Calculated properties

formula & system & functional & remark & result \\
\hline
the gas-phase reaction AlCl2(NHtBu) → AlCl2(NH2) + Me2C=CH2 & - & ωB97M(2)//PBE0-D3(BJ) & not checked against measurements & Δ‡H at 298 K (one step) 305.9 kJ mol⁻¹ \\
gas-phase ligand exchange MoH2Cp2 + Al(C2H5)3 → MoH(C2H5)Cp2 + AlH(C2H5)2 & - & r²SCAN-D4//ωB97X-D3(BJ) & not checked against measurements & 298 K activation enthalpy for the singlet channel measured from the separated-reactant asymptote 129.8 kJ mol⁻¹ \\
formation of IrH(OH)Cl(CO)2 from IrCl(CO)2 and H2O by gas-phase oxidative addition & - & ωB97M-V//ωB97X-D3(BJ) & this method missed its lab check on activation energies & 298 K activation enthalpy for the singlet channel measured from the separated-reactant asymptote 32.2 kJ mol⁻¹ \\
the gas-phase protolysis NbCl5 + (CH3)3CNH2 → Nb((CH3)3CNH)Cl4 + HCl & - & ωB97M-V//ωB97X-D3(BJ) & this method missed its lab check on activation energies & 298 K activation enthalpy for the singlet channel measured from the separated-reactant asymptote 28.3 kJ mol⁻¹ \\
gas-phase reaction HfCl4 + Si(CH3)(OSiH3)3 → Hf(CH3)Cl3 + SiCl(OSiH3)3 & second reactant: a molecular model of a methyl; surface modeled: a low-k organosilicate & PBE0-D3(BJ)//ωB97X-D3(BJ) & not checked against measurements; another of the model's groups binds in the highest saddle, which may lie too low & 298 K activation enthalpy for the singlet channel measured from the separated-reactant asymptote 123.6 kJ mol⁻¹ \\
the gas-phase protolysis WH2Cp2 + HCOOH → WH(HCOO)Cp2 + H2 & - & PBE0-D3(BJ)//ωB97X-D3(BJ) & the same calculation in ωB97M-V missed its lab check on activation energies & 298 K activation enthalpy for the singlet channel measured from the separated-reactant asymptote 148.3 kJ mol⁻¹ \\
gas-phase reaction Rh(acac)3 → Rh(acac)2(CH3) + CH3C(O)CHCO & acac: acetylacetonate & RPBE//PBE0-D3(BJ) & the same calculation in ωB97M-V missed its lab check on main-group barriers; a bond opens before this saddle, over an unknown barrier & one-step enthalpy of activation, 298 K 224.1 kJ mol⁻¹ \\
gas-phase reaction Hf(CH3)2Cp2 + SiH(OSiH3)3 → HfH(CH3)2Cp + Si(OSiH3)3(cyclo[CHCHCHCHCH]) & second reactant: a molecular model of a hydride; surface modeled: silica & PBE0-D3(BJ)//ωB97X-D3(BJ) & not checked against measurements; the saddle lies below the separated products; another of the model's groups binds in the highest saddle, which may lie too low & 298 K activation enthalpy for the singlet channel measured from the separated-reactant asymptote 151.5 kJ mol⁻¹ \\
gas-phase reaction Ir(Me-amd)(CO)2 + NH3 → Ir(NH2)(CO)2 + HMe-amd & Me-amd: N,N'-dimethylacetamidinato & CCSD(T)//PBE0-D3(BJ) & not checked against measurements; the saddle lies below the separated products; the reactants first form a complex; the barrier from the reactants' complex may be much higher & one-step enthalpic barrier at 298 K, measured from the isolated reactants -14.8 kJ mol⁻¹ \\
gas-phase formation of TaClI4 and HI from TaI5 and HCl by protonolysis & - & PW6B95-D3(BJ)//ωB97X-D3(BJ) & the same calculation in ωB97M-V missed its lab check on activation energies & 298 K activation enthalpy for the singlet channel measured from the separated-reactant asymptote 9.5 kJ mol⁻¹ \\
gas-phase reaction ReO3Me + HF → ReO3F + CH4 & - & r²SCAN-D4//PBE0-D3(BJ) & not checked against measurements; the barrier from the reactants' complex may be much higher & one-step enthalpic barrier at 298 K, measured from the isolated reactants 104.9 kJ mol⁻¹ \\
gas-phase reaction Zr(NHiPr)(NMe2)3 → Zr(NH2)(NMe2)3 + propene & - & ωB97M-V//PBE0-D3(BJ) & not checked against measurements & Δ‡H at 298 K (one step) 281.0 kJ mol⁻¹; one-step free-energy barrier, ΔG‡, at T = 298 K and p = 1 bar 284 kJ mol⁻¹; one-step free-energy barrier, ΔG‡, at T = 500 K and p = 1 bar 285 kJ mol⁻¹; one-step free-energy barrier, ΔG‡, at T = 700 K and p = 1 bar 286 kJ mol⁻¹ \\